compound & case & functional & remark & result \\
\hline
amorphous Al$_{2}$O$_{3}$ film surface with an areal OH density of 7.2/nm² & reaction C6H13S* + H* → HexSH at a full inhibitor layer of hexanethiol (bound by HexSH + OH* → C6H13S* + H2O; 4.5 per nm²), surface cell area 1.11 nm² & transition-state theory on ωB97M-V//r2SCAN+rVV10 & r2SCAN+rVV10 missed its lab check on layers' densities and losses; one patch of a glass that a learned potential made; the slab has a lower form & forward Arrhenius activation energy at 250 °C 1.06 eV; log10 of the forward reaction rate constant in s⁻¹, T = 250 °C 3.1; log10(k_−1/s⁻¹) for the reverse step at 250 °C 4.9; Arrhenius activation energy of the gaseous product's desorption step, 250 °C 1.52 eV; base-10 logarithm of the product desorption rate constant in s⁻¹ at 250 °C 4.7 \\
adsorbate cyclo[CCCHCHCH] on an IrAl(110) slab with Al and Ir both in the terminating layer & - & r2SCAN+rVV10//rev-vdW-DF2 & the same calculation in rev-vdW-DF2 missed its lab check & ΔE$_{form}$ (ref. CH$_{4}$(g) and H$_{2}$(g)) 6.70 eV \\